Simulation summary

HSE03 gives Rb2V2Br3Cl3 (Pm) (remark: not the ground state; doubtful) a harmonic mean of the directional hole effective masses of 3.235 m_e and a RbVBr3–RbVCl3 mixing energy (P63/mmc endmembers as reference) of 2.639 meV/atom.
HSE06+BSE predicts that AlSiCN (P3m1) has a 589 nm refractive index with excitonic contributions included of 2.519.
r2SCAN gives Cd3Zn3S2Te4 (Cm) (+1% biaxial strain in the (001) plane) (remark: without LO-TO splitting) a maximum zone-center phonon frequency (no LO-TO splitting) of 271 cm-1.
PBEsol gives La3P2Se (C2/m) a volume of 27 Å3/atom.